- CHNH2* fragmentation step giving NH2* + CH* on an W(110) slab: rev-vdW-DF2 (remark: not checked against measurements) reaction energy E_rxn, non-interacting separate adsorbates -1.54 eV
- low-density amorphous structure of InGaZnO4 at 4.75 grams per cubic centimetre, In atom (bonded to 5 O at 2.08 to 2.20 Å), melt-quench model no. 1, without defects: r2SCAN with semicore states (remark: such values missed their lab check, which had only other elements; a learned potential made the glass) C_Q (e²qQ/h) of ¹¹⁵In 253 MHz
- asymmetric 21.8° grain boundary (1 -5 3)/(1 -17 5) (Σ21) in L12 Al3Sc: RPBE (remark: not checked against measurements) grain boundary energy per unit area 0.93 J/m^2
- interstitial fluorine in amorphous indium gallium zinc oxide (In:Ga:Zn = 5:1:6), site where it relaxes to a fluoride ion in the -1 charge state, d(F–Zn) = 1.95, 2.10, 2.32 Å, EF = EC, μ_F = ½E(F2): HISS (remark: a learned potential made the glass; not checked against measurements; one site in one model) defect formation energy, q = -1 -3.56 eV
- adsorbed CH3N(CH3)CHCH2 on Ni–Si-terminated NiSi(010) (lattice constants ordered b < a < c): r2SCAN+rVV10//rev-vdW-DF2 (remark: the same calculation in rev-vdW-DF2 missed its lab check on binding energies) harmonic Gibbs free energy of adsorption at 10 Pa and 200 °C -0.95 eV, harmonic Gibbs free energy of adsorption at 10 Pa and 300 °C -0.64 eV, harmonic Gibbs free energy of adsorption at 10 Pa and 400 °C -0.33 eV
- SiI3CH3 adsorbed on Si-terminated TaSi2(10-12): detailed balance with unit sticking on rev-vdW-DF2 (remark: this method missed its lab check on binding energies) log10 of the rate constant for desorption in s⁻¹ at 200 °C 10.9, log10 of the rate constant for desorption in s⁻¹ at 300 °C 11.9, log10 of the rate constant for desorption in s⁻¹ at 400 °C 12.6
- (111)-oriented silicon in which every top surface atom carries one Cl atom, etch step (*Si)3SiCl + HF(g) → (*Si)3SiF + HCl(g) (HF replacing Cl), computational cell spanning 1.15 nm² in the surface plane: HSE06-D3(BJ)//r2SCAN+rVV10 (remark: its k-points omit Γ, so the gap may be too wide) computed initial thin-slab band gap including surface states 1.76 eV, HOMO level of the slab before the etch step (E_vac = 0) -6.34 eV, vacuum-referenced lowest unoccupied eigenvalue of the slab prior to the step -4.58 eV, computed Eg of the thin slab at the TS, surface states included 1.76 eV, computed thin-slab E_gap incl. surface states after reaction and desorption of any volatile product 1.76 eV, highest occupied energy level of the slab relative to vacuum after the reaction step and removal of any gaseous product -6.42 eV
- a-HfO2, one Ne atom, at the transition state in the bottleneck of one simulation cell, within a ring of 4 Hf and 4 O, centered 1.47 Å from the nearest atom of the unperturbed glass, shortest contact Ne···O 2.12 Å: r2SCAN+rVV10 (remark: a learned potential made the glass; bonds of the glass change) rigid-host harmonic ω_max of the guest 470 cm⁻¹, ω_harm of the guest (2nd highest mode, fixed host) 280 cm⁻¹
- elementary step CH3CCHC* → CH2CCHC* + H* at the Co/Si-terminated (110) surface of CoSi2: RPBE//rev-vdW-DF2 (remark: not checked against measurements) reaction energy E_rxn, non-interacting separate adsorbates 0.37 eV
- bare RuAl(110), surface Ru atom (bonded to 6 Al and 4 Ru, and to N of the adsorbate; 0.2 Å above the adsorbate-free surface's top heavy atom) beside reacted SiMe3(NHSiMe3) (split into C5H16NSi2 (on Ru) and CH3 (on Ru)), coverage 1.00 per nm²: PBEsol ΔSCF on r2SCAN+rVV10 geometries (remark: its lab check passed, but had no case like this; its calibration, in a metal, may not carry over; other products may be lower) binding energy Eb of the ruthenium 3d5/2 level with respect to the Fermi energy after calibration to one experimental line 278.91 eV
- OH(a) → H(a) + O(a) dissociation step on the Mo(111) facet: harmonic transition-state theory on rev-vdW-DF2 (remark: this method missed its lab check on barriers) log10 k_fwd (s⁻¹) at 200 °C 5.6, log10 k_fwd (s⁻¹) at 300 °C 7.0, log10 k_fwd (s⁻¹) at 400 °C 7.9, common logarithm of the rate constant of the back reaction in s⁻¹ per site, at 300 °C and unit coverages 0.8
- B1 Pt2 Y1 [P6222, hexagonal], at the r2SCAN equilibrium geometry: r2SCAN+SOC a-axis ρ₀λ figure of merit in the constant-mean-free-path approximation 92.3 ×10⁻¹⁶ Ω m², resistivity–mean free path product for transport along c, constant-λ approximation 58.2 ×10⁻¹⁶ Ω m², resistivity scaling figure of merit ρλ (constant-λ approximation, from orientation-averaged σ) 77.3 ×10⁻¹⁶ Ω m²